* Mg2 O12 Zr5 (P-1): r2SCAN+rVV10 largest longitudinal-mode acousto-optic figure of merit 0.30 10⁻¹⁵ s³/kg, maximum Brillouin figure of merit n⁷p²/(ρv) 45.2 10⁻⁹ m² s/kg, pressure derivative of the average refractive index (dn/dP) 0.17 10⁻³ per GPa, maximum stress-optic constant C 6.05 per TPa
* chalcopyrite MgSiAs2: r2SCAN+rVV10 largest longitudinal-mode acousto-optic figure of merit 17.31 10⁻¹⁵ s³/kg, maximum Brillouin figure of merit n⁷p²/(ρv) 95.3 10⁻⁹ m² s/kg, pressure derivative of the average refractive index (dn/dP) -8.10 10⁻³ per GPa, maximum stress-optic constant C 40.5 per TPa
* Bi4 O7 (P-1): r2SCAN+rVV10 largest longitudinal-mode acousto-optic figure of merit 21.79 10⁻¹⁵ s³/kg, maximum Brillouin figure of merit n⁷p²/(ρv) 244 10⁻⁹ m² s/kg, pressure derivative of the average refractive index (dn/dP) 4.12 10⁻³ per GPa, maximum stress-optic constant C 18.14 per TPa